MgSnGe2O4 in I4mm by r²SCAN+rVV10 -> CBM effective mass 0.42 m0
TiZr2Ru in I4/mmm by r²SCAN+SOC -> formation energy from the elements -0.3 eV atom⁻¹
TiAuZnGa in Pmmm by PET-OMat-S (machine-learned potential) -> bulk modulus B 114 GPa
Sn2Ge3Se2Te2S in Cm by PET-OMat-S (machine-learned potential) (remark: doubtful: the cell and its end members may not have kept one structure) -> excess enthalpy over a mechanical mixture of Cm Sn2Ge3Se2Te3 and Cm Sn2Ge3Se2S3 19.98 meV atom⁻¹
KNaPH in P3m1 by HSE06 (remark: without LO-TO splitting) -> highest Γ-point phonon frequency 2226 cm-1
SrMgPO4F in C2/c by HSE06 -> cell volume per atom 12 Å3/atom
Sc2Ti2O7 in C2/m by PBEsol -> highest Γ-point phonon frequency of the simulation cell 870.9 cm-1
RuAl2 in Fddd by r2SCAN -> lowest optical-branch frequency at the BZ center (negative for an imaginary mode) 132.3 cm-1
BaBi2O4 in R-3m by r²SCAN+D3(BJ) -> CBM effective mass 1.78 m0
Ba2NF in R-3m, under biaxial strain of +2.4% in the (0001) plane by BLYP -> cell volume per atom 25 Å3/atom
CB4Cl6O in R3m, under 4.5 GPa pressure by HSE06+D3(BJ) (remark: without LO-TO splitting) -> highest Γ-point phonon frequency 2287 cm-1
Sr2Ga2Al in Immm by HSE12s -> cell volume per atom 28 Å3/atom